the silicon adatom on the mixed silicon–tungsten-terminated (103) face of WSi2 in the C11b structure (bulk-terminated surface) was studied in r2SCAN (remark: not checked against measurements; this ideal face wouldn't be stable in equilibrium; may not be converged with the cell's size), where its effective formation energy (against the bulk, stoichiometric crystal at 300 °C) equals -0.38 eV.